First-principles data

YNiZn$_{2}$ (space group Cmcm, no. 63)
functional: r²SCAN
volume: 17.4 Å³/atom

La$_{2}$MnRh$_{4}$Sb$_{3}$ (space group P$\bar{4}$m2, no. 115)
functional: r²SCAN
volume: 21.0 Å³/atom

La$_{2}$SnAs (space group Cmcm, no. 63)
functional: r²SCAN+rVV10
volume: 30.8 Å³/atom

Cs$_{2}$TlF$_{4}$ (space group I4/mmm, no. 139)
functional: r²SCAN
volume: 23.4 Å³/atom

Hf3TiC4 (space group Cmmm)
functional: r²SCAN
volume: 11.9 Å³/atom

CsAtO$_{3}$ (space group R3m, no. 160)
functional: r²SCAN
volume: 19.5 Å³/atom

RbTlGeO$_{2}$S (space group P$\bar{1}$, no. 2)
functional: r²SCAN
volume: 23.2 Å³/atom

LaAuZn$_{2}$ (space group F$\bar{4}$3m, no. 216)
functional: r²SCAN
volume: 21.1 Å³/atom